Computed values

formula  case  functional  remark  ¹⁷O NMR quadrupolar coupling parameter C_Q [MHz]  η (EFG)
amorphous InGaZnO₄ generated with a cooling rate of 3 K/ps  O atom (bonded to 1 In, 1 Ga and 2 Zn; 3.37 Å from the defect) at an O vacancy (charge 0; the missing O was bonded to 1 In, 1 Ga and 2 Zn; nearest metals Zn at 1.7 Å, Ga at 1.8 Å, Zn at 2.3 Å, In at 2.4 Å and Zn at 2.9 Å)  DFT-r2SCAN  such values missed their lab check; a learned potential made the glass  1.82  0.32